Crystal & Symmetry & Functional & Calculated band gap [eV] \\
\hline
PdPt2Au & P2/m & DFT (r2SCAN) & 0.00 \\
AlBO3 (aluminum orthoborate) & Cc & DFT (r2SCAN) & 6.90 \\